Computed values

| Crystal | Space group | System | Functional | Remark | Result | experiment |
|---|---|---|---|---|---|---|
| V4Mo5 | I4/mmm | - | r2SCAN+SOC | - | density of electronic states g(E) within roughly 0.2 eV on either side of the Fermi level 0.654 states/eV per atom | - |
| NbRu6Al5 | Immm | (001) slab, 19.1 Å film | PBEsol | - | calculated energy band gap 0.00 eV | - |
| H-phase Ti2AlC | - | Cr replacing Al (Cr_{Al}), 1 in 8 | HSE06 | - | density of electronic states g(E) within roughly 0.4 eV on either side of the Fermi level 0.349 states/eV per atom; spin polarisation near the Fermi level 4.20 %; net spin magnetic moment per cell 3.705 μ_B; largest local magnetic moment (spin contribution) 3.984 μ_B | - |
| RuCo6 | R-3m | Fe replacing Co (Fe_{Co}) (site 3 of 3), 4.17% Fe | r2SCAN | - | density of electronic states g(E) within roughly 0.4 eV on either side of the Fermi level 0.816 states/eV per atom; spin polarisation near the Fermi level -40.79 %; net spin magnetic moment per cell 48.84 μ_B; largest local magnetic moment (spin contribution) 2.974 μ_B | - |
| In4PAs2Sb | I-42m | (100) surface, 6.1 Å film | MS-B86bl | doubtful: it includes the strain energy of another functional's geometry | surface formation energy 0.53 J/m^2 | - |
| Sr2O5I | C2 | - | r2SCAN | - | shortest interatomic distance 1.834 Å | - |
| Pt7Pd | Fm-3m | Al replacing Pt (Al_{Pt}) (next to 12 Pt), 1 in 28 | r2SCAN | - | substitution energy E_sub -3.00 eV | - |
| W4Mo3 | R3m | (11-20) slab, 4.4 Å film | r2SCAN | - | density of electronic states g(E) within roughly 0.2 eV on either side of the Fermi level 0.916 states/eV per atom | - |
| CsLuTe2 | R-3m | - | PBEsol | - | m_e* 0.39 m_e | - |
| Hf4TiMoSi4 | P4/m | - | mBEEF | - | V/N 16.5 Å3/atom | - |
| Ni5Al2Ge | C2/m | Si replacing Ge (Si_{Ge}), 1 in 4 | HSE06 | - | substitution energy E_sub -0.43 eV | - |
| Fe7Ga3 | C2/m | - | PET-OMat-S (machine-learned potential) | - | V/N 12.4 Å3/atom | - |
| hexagonal tungsten silicide | P6222 | Y replacing W (Y_{W}), 1 in 9 | AM05 | doubtful: it includes the strain energy of another functional's geometry | substitution energy E_sub 1.26 eV | - |
| Sc4IrNiCu2 | R-3m | neutral Ir vacancy defect (Vac_{Ir}), 32-atom cell | optB88-vdW | - | density of electronic states g(E) within roughly 0.4 eV on either side of the Fermi level 0.752 states/eV per atom | - |
| Mn2Rh3Sb | P-3m1 | (10-10) surface, 7.5 Å film | PBEsol | - | ⟨d_NN⟩ 2.495 Å; slab thickness d between the centres of the outermost atoms 6.046 Å; shortest interatomic distance 2.387 Å | - |
| Ta4AuC2P | P-6m2 | neutral Au vacancy, 32-atom cell | r2SCAN | doubtful: the result may have an error that comes from the set-up or the analysis | average outward movement of the atoms coordinating the defect site -0.013 Å | - |
| double perovskite Ba2YOsO6 | - | Zr replacing Y (Zr_{Y}), 1 in 4 | r2SCAN | not the ground state | substitution energy E_sub 0.03 eV | - |
| Ti4Ni2P3 | Amm2 | neutral Ti vacancy defect (Vac_{Ti}) (site 2 of 3), 36-atom cell | r2SCAN+rVV10 | - | density of electronic states g(E) within roughly 0.4 eV on either side of the Fermi level 0.603 states/eV per atom | - |
| Zn4CdS4Se | I-4 | - | BEEF-vdW | doubtful: it includes the strain energy of another functional's geometry | heat of formation -0.80 eV per atom | - |
| monoclinic lutetium(III) oxide | C2/m | (100) slab, 17.9 Å film | r2SCAN+D3(BJ)-ATM | - | calculated energy band gap 3.90 eV | bulk Lu2O3 (cubic, Ia-3): band gap = 5.8 eV |
| CdSnAsSb | Cc | (010) slab, 9.0 Å film | PBEsol | - | conduction band minimum below the vacuum level 4.34 eV | - |
| CdI2 | P-3m1 | sheet, 2 layers | r2SCAN+D3(BJ) | - | directionally averaged hole effective mass (harmonic mean) 0.647 m_e | - |
| TaNb2 | Cmmm | - | HSE06 | - | calculated energy band gap 0.00 eV | - |
| YInBi2 | - | (110)-oriented film, about 9 Å thick | PBEsol | - | WF 3.83 eV | - |
| monoclinic indium orthovanadate | C2/m | Hf replacing In (Hf_{In}) (site 2 of 2), 1 in 4 | HSE06 | doubtful: it includes the strain energy of another functional's geometry | substitution energy E_sub -4.95 eV | - |
| Sc2Nb3Ge3 | Amm2 | - | HSE06 | - | density of electronic states g(E) within roughly 0.4 eV on either side of the Fermi level 0.390 states/eV per atom | - |
| MgZnIn | P-6m2 | - | PBEsol | - | V/N 20.2 Å3/atom | - |
| Y4SiSe3 | I4/mmm | neutral Si vacancy defect (Vac_{Si}), 32-atom cell, from the pure elements | PBEsol | - | formation enthalpy 2.45 eV | - |
| BaCrO4 | I41/amd | (100) surface, 3.9 Å film | PBEsol | - | ionization energy 6.80 eV | - |
| Pd5Zn | P-62m | (10-10) slab, 4.1 Å film | r2SCAN+D3(BJ) | - | WF 4.49 eV | - |
| KZnP | P63/mmc | As replacing P (As_{P}), 1 in 8 | r2SCAN | - | substitution energy E_sub -0.01 eV | - |
| Ba2MgAg3Zn4 | P-4m2 | neutral interstitial Ag (Ag_{i}), 30-atom cell, from the pure elements | r2SCAN+SOC | doubtful: it includes the strain energy of another functional's geometry | formation enthalpy 0.49 eV | - |